Simulation summary

## α-cristobalite SiO₂(101) slab terminated by single silanols at a coverage of 4.9 nm⁻², reaction O-[C3H9Si]* + MoO2Cl2 → O-MoOCl2(O[C3H9Si])* at a full inhibitor layer of (dimethylamino)trimethylsilane (bound by SiMe3(NMe2) + H* → SiC3H9* + C2H7N; 2.5 per nm²), less one molecule per cell,, 1.63 nm² slab cell, gas phase at 10 Pa
transition-state theory on optB88-vdW//r2SCAN+rVV10 results
remark: not checked against measurements; with estimated vibrations
log10(k/s⁻¹) from the adsorbed state at 400 °C: -3.6